Simulation summary

| compound | symmetry | method | remark | result |
|---|---|---|---|---|
| MnMgF6 | R-3 | DFT-HSE06 | relaxed again to a volume 11% larger than its try's | highest vibration at Γ, without the longitudinal shift, in HSE06 671 cm⁻¹; strength of the strongest infrared line in HSE06 1242 km/mol per formula unit; strength per volume of all the infrared lines in HSE06 30.49 km/mol per Å³; share of the strongest infrared line in the strength of all, in HSE06 41 %; frequency of the strongest infrared line in HSE06 614 cm⁻¹ |
| VSiO4 | I41/amd | DFT-HSE06 | - | highest vibration at Γ, without the longitudinal shift, in HSE06 1112 cm⁻¹; scattering efficiency of the strongest Raman line above 50 cm⁻¹ in HSE06 177.5 10⁻⁹ per cm and steradian; scattering efficiency of all the Raman lines above 50 cm⁻¹, longitudinal ones aside, in HSE06 873.2 10⁻⁹ per cm and steradian; share of the strongest Raman line in the spectrum's area, in HSE06 20 % |
| Ga3LaCaOS6 | P21 | DFT-HSE06 | - | highest vibration at Γ, without the longitudinal shift, in HSE06 647 cm⁻¹; scattering efficiency of the strongest Raman line between 150 and 450 cm⁻¹ in HSE06 277.8 10⁻⁹ per cm and steradian; scattering efficiency of all the Raman lines between 150 and 450 cm⁻¹, longitudinal ones aside, in HSE06 1085.8 10⁻⁹ per cm and steradian; share of the strongest Raman line between 150 and 450 cm⁻¹ in the spectrum's area, in HSE06 20 %; strongest Raman line between 150 and 450 cm⁻¹ in HSE06 322 cm⁻¹ |
| GdLiTe2 | R-3m | DFT-HSE06 | - | highest vibration at Γ, without the longitudinal shift, in HSE06 205 cm⁻¹ |
| Ti2CrO5 | P-1 | DFT-HSE06 | - | highest vibration at Γ, without the longitudinal shift, in HSE06 788 cm⁻¹; scattering efficiency of the strongest Raman line above 50 cm⁻¹ in HSE06 1839.6 10⁻⁹ per cm and steradian; scattering efficiency of all the Raman lines above 50 cm⁻¹, longitudinal ones aside, in HSE06 6106.8 10⁻⁹ per cm and steradian; share of the strongest Raman line in the spectrum's area, in HSE06 30 %; frequency of the strongest Raman line in HSE06 788 cm⁻¹ |
| CrIn3Mg2S8 | R-3m | DFT-HSE06 | - | highest vibration at Γ, without the longitudinal shift, in HSE06 368 cm⁻¹; strength of the strongest infrared line in HSE06 1541 km/mol per formula unit; strength per volume of all the infrared lines in HSE06 19.36 km/mol per Å³; share of the strongest infrared line in the strength of all, in HSE06 26 %; frequency of the strongest infrared line in HSE06 330 cm⁻¹ |
| Ga2SbP | I-42d | HSE06+D3 | - | highest vibration at Γ, without the longitudinal shift, in HSE06 381 cm⁻¹; share of the strongest infrared line in the strength of all, in HSE06 30 %; strength of the strongest infrared line in HSE06 294 km/mol per formula unit; strength per volume of all the infrared lines in HSE06 10.39 km/mol per Å³; frequency of the strongest infrared line in HSE06 381 cm⁻¹ |
| Rb2SnO2 | P212121 | HSE06+D3 | - | highest vibration at Γ, without the longitudinal shift, in HSE06 640 cm⁻¹; share of the strongest infrared line in the strength of all, in HSE06 27 %; strength of the strongest infrared line in HSE06 595 km/mol per formula unit; strength per volume of all the infrared lines in HSE06 19.12 km/mol per Å³ |
| RhNiTeO6 | P42nm | DFT-HSE06 | - | highest vibration at Γ, without the longitudinal shift, in HSE06 779 cm⁻¹; strength of the strongest infrared line in HSE06 2414 km/mol per formula unit; strength per volume of all the infrared lines in HSE06 94.05 km/mol per Å³; share of the strongest infrared line in the strength of all, in HSE06 27 %; frequency of the strongest infrared line in HSE06 526 cm⁻¹ |
| CdHgCa2S4 | I-42m | DFT-HSE06 | - | highest vibration at Γ, without the longitudinal shift, in HSE06 285 cm⁻¹; strength of the strongest infrared line in HSE06 1147 km/mol per formula unit; strength per volume of all the infrared lines in HSE06 11.61 km/mol per Å³; share of the strongest infrared line in the strength of all, in HSE06 44 %; frequency of the strongest infrared line in HSE06 213 cm⁻¹ |
| Ti2Fe4O9 | Cc | DFT-HSE06 | - | highest vibration at Γ, without the longitudinal shift, in HSE06 751 cm⁻¹; scattering efficiency of the strongest Raman line above 50 cm⁻¹ in HSE06 3418.3 10⁻⁹ per cm and steradian; scattering efficiency of all the Raman lines above 50 cm⁻¹, longitudinal ones aside, in HSE06 37765.0 10⁻⁹ per cm and steradian; share of the strongest Raman line in the spectrum's area, in HSE06 9 %; frequency of the strongest Raman line in HSE06 140 cm⁻¹ |
| SbSiTe3 | R-3 | HSE06+D3 | relaxed again to a volume 8% smaller than its try's | highest vibration at Γ, without the longitudinal shift, in HSE06 522 cm⁻¹; share of the strongest infrared line in the strength of all, in HSE06 48 %; strength of the strongest infrared line in HSE06 1070 km/mol per formula unit; strength per volume of all the infrared lines in HSE06 15.01 km/mol per Å³; frequency of the strongest infrared line in HSE06 90 cm⁻¹ |
| LiGe3SbTe5 | R3m | DFT-HSE06 | - | highest vibration at Γ, without the longitudinal shift, in HSE06 238 cm⁻¹; strength of the strongest infrared line in HSE06 5140 km/mol per formula unit; strength per volume of all the infrared lines in HSE06 38.36 km/mol per Å³; share of the strongest infrared line in the strength of all, in HSE06 49 %; frequency of the strongest infrared line in HSE06 51 cm⁻¹ |
| SrBiBS4 | C2/m | DFT-HSE06 | relaxed again to a c axis 15% longer than its try's | highest vibration at Γ, without the longitudinal shift, in HSE06 901 cm⁻¹; scattering efficiency of the strongest Raman line above 50 cm⁻¹ in HSE06 1248.7 10⁻⁹ per cm and steradian; scattering efficiency of all the Raman lines above 50 cm⁻¹, longitudinal ones aside, in HSE06 5152.3 10⁻⁹ per cm and steradian; share of the strongest Raman line in the spectrum's area, in HSE06 24 % |
| MoCr3La2Sr2O12 | C2/m | DFT-HSE06 | - | highest vibration at Γ, without the longitudinal shift, in HSE06 832 cm⁻¹; strength of the strongest infrared line in HSE06 3145 km/mol per formula unit; strength per volume of all the infrared lines in HSE06 97.83 km/mol per Å³; share of the strongest infrared line in the strength of all, in HSE06 14 % |